DFT results

According to GGA-PBE, RuCu (space group P3m1, No. 156) (remark: doubtful: it includes the strain energy of another functional's geometry) has a formation energy of 0.2 eV/atom.
At the PET-OMat-S (machine-learned potential) level, Hg4S2SeTe (space group P3m1) shows a bulk modulus of 41 GPa.
According to GGA-PBE, Li₂TaNbO₆ (space group R3, No. 146) (+2.4% (0001) biaxial strain, out-of-plane dimension fixed) has a calculated band gap of 3.5 eV.
At the GFN1-xTB (tight binding) level, Ga₂Al₂SbAs₃ (space group Cm, No. 8) shows a volume of 24 Å³/atom.